Crystal & Space group & Case & Theory & Remark & Calculated E_gap [eV] & experimental value \\
\hline
InHF2 & P4/mmm & in the unit cell of ScHF2 & HSEsol & - & 2.47 & - \\
rhombohedral LaFeO3 & - & P = 6 GPa & HSE06 hybrid DFT & doubtful: the step to a band edge, which was taken from another method's bands, may not hold here & 3.41 & - \\
NbWSe4 & - & ultrathin sheet, in the unit cell of NbWS4 & WC & - & 0.00 & - \\
InCu7O4 & C2/m & uniaxial strain ε = +1% along [001] & HSE06+D4 & - & 1.33 & - \\
In2GaAs3 & P3m1 & on the lattice of In2GaP3 & PBE+SOC & doubtful: the gap is so narrow that the bands may be crossed or inverted & 0.07 & - \\
ordered Cd0.5Zn0.5S & P3m1 & uniaxial strain ε = -3.6% along [0001] & HSE06@PBE & - & 2.58 & - \\
InGaO3 & R3c & (11-20) biaxial strain, ε = -0.8% & TASK & - & 3.35 & unstrained InGaO3 (β-Ga2O3 type, C2/m): band gap = 3.3 eV (approximate) \\
BaSn2PAs & P4mm & P = 1.5 GPa & DFT-LDA & - & 0.00 & - \\
BaSrTi2O6 & Fm-3m & - & BLYP & - & 1.72 & Ba0.5Sr0.5TiO3 (alloy, Pm-3m): optical gap = 3.2 eV (film, spin-coated at 8000 rpm on Si, annealed at 850 C, Tauc plot from reflectance) \\
LaYO3 & P3m1 & at 10 GPa & DFT (PBEsol) & - & 4.04 & - \\
CaAl2 & P6/mmm & P6/mmm before relaxation & DFT (PBE) & - & 0.00 & - \\
Y2AlBN4 & P3m1 & P = 8 GPa & DFT-LDA & - & 1.09 & - \\
ordered W0.75Mo0.25 & P2/m & uniaxial ε_[100] = +1.5%, ε⊥ = 0 & WC & - & 0.00 & - \\
TiRh & P4/mmm & (001) biaxial strain, ε = +3.6% & r2SCAN meta-GGA & - & 0.00 & unstrained TiRh (phase not stated): band gap = 0 eV (a metal, no gap) \\
Ba2Ta2O7 & Imma & - & HSE06@PBE & - & 4.80 & - \\
Ca2P & R-3m & -1.5% biaxial strain in the (0001) plane, other dimensions held & r2SCAN+D3(BJ) & - & 0.00 & - \\
ScTaO4 & Cmmm & (100) biaxial strain, ε = -1% & GW (G0W0@PBE) & - & 4.12 & - \\
ordered W0.5Mo0.5Te2 & P-6m2 & - & r2SCAN+rVV10 & - & 0.85 & - \\
Pb2SnTiO6 & I4mm & - & DFT (PBE) & - & 2.19 & - \\
Hf3VS8 & P-3m1 & (0001) biaxial strain, ε = -1% & LDA+U & - & 0.00 & - \\
Mg4PBr5 & P-62m & in the unit cell of Mg4PCl5 & DFT (PBE) & - & 2.58 & - \\
ordered Cs0.5Na0.5Cl & Cmcm & - & SCAN & - & 5.47 & - \\
SD-Li2PNO2 & - & (010) biaxial strain, ε = +1% & HSE06@PBE & - & 7.34 & - \\
Al2InGa3As6 & P31m & - & HSE06@PBE & - & 1.16 & - \\
Sn3S5Se & P3m1 & P = 1 GPa & HSE06@PBE & - & 1.45 & - \\
Ta2NbAsO10 & Amm2 & - & GLLB-SC & - & 5.35 & - \\
InSbSTe2 & - & ultrathin sheet & DFT-LDA & - & 0.40 & - \\
Mg2Zn3S4Se & R3m & uniaxial strain ε = +3% along [11-20] & DFT (PBEsol) & - & 1.68 & - \\
GaIn5N6 & Amm2 & - & r2SCAN meta-GGA & - & 0.18 & - \\
antifluorite Li2Se & - & - & GW (G0W0@PBEsol) & - & 4.44 & - \\
WO3 & P-421m & (001) biaxial strain, ε = +2.4% & HSE06@PBE & - & 3.16 & unstrained WO3 (phase not stated): band gap = 2.7 eV (indirect, approximate) \\
ordered Ge0.25Si0.75 & R3m & (0001) biaxial strain, ε = +1.5% & revPBE & - & 0.59 & - \\